crystal	case	functional	remark	result
Si-N cleavage reaction in silicon nitride wet etching by aqueous H$_{2}$F$_{3}$⁻ (model cluster Si(NH$_{2}$)(OH)$_{2}$-N(SiH$_{3}$)$_{2}$)	3 further explicit waters, etchant at 1 mol/L, associative path	r²SCAN-D4/SMD//B3LYP-D4	this method missed its lab check; in ωB97M-V/SMD it lies below a neighboring minimum, so is no barrier from that side	ΔG$_{TS4}$ relative to the sum of the isolated reactants (Si-N scission, T = 25 °C) -43.4 kJ/mol
aqueous-phase hydrolysis of the Si-O linkage by water in the Si(OH)$_{2}$F-OSiH$_{3}$ cluster representing SiO$_{2}$	4 further explicit waters, in pure water, associative path	PBE0-D3(BJ)/SMD//B3LYP-D4	this method missed its lab check	ΔG$_{TS4}$ relative to the sum of the isolated reactants (Si-O scission, T = 25 °C) 56.4 kJ/mol; Gibbs free energy of the product complex relative to the separated reactants at 25 °C 21.2 kJ/mol
breaking of the Hf-O bond in a cluster model of HfO$_{2}$, HfF$_{3}$-OHf(OH)$_{3}$, by aqueous H$_{2}$O$_{2}$ along a pathway that preserves the latter's O-O bond	3 further explicit waters, etchant at 1 mol/L, a path on which the metal first binds the new group	ωB97M-V/C-PCM//B3LYP-D4	this method missed its lab check; includes the metal's uptake of water; the metal may hold too few waters; forms with a further bridge, which can be much lower, were left out	ΔG$_{TS4}$ relative to the sum of the isolated reactants (Hf-O scission, T = 25 °C) -124.1 kJ/mol; Gibbs free energy of the product complex relative to the separated reactants at 25 °C -148.7 kJ/mol
aqueous Si(NH$_{2}$)$_{3}$-N(CH$_{3}$)SiH$_{3}$ + HF + H$_{3}$O⁺ reaction (Si–N cleavage, SiCN cluster model)	3 further explicit waters, etchant at 1 mol/L, its parts already together, associative path	ωB97M-V/C-PCM//B3LYP-D4	this method missed its lab check	free energy ΔG at 25 °C of transition state 4 (formation of the Si-F bond) relative to the free reactants -77.7 kJ/mol; ΔG$_{IM4}$ relative to the sum of the isolated reactants (adduct, T = 25 °C) -159.7 kJ/mol; ΔG of the fifth intermediate (adduct) vs. separated reactants at 25 °C -118.3 kJ/mol; Gibbs energy of the sixth transition state relative to the separated reactants, H transfer, 25 °C -121.0 kJ/mol; free-energy change for forming the sixth intermediate (adduct) from the separated reactants at 25 °C -132.0 kJ/mol; free energy of the seventh TS referenced to infinitely separated reactants (Si–N breaks) at 25 °C -112.7 kJ/mol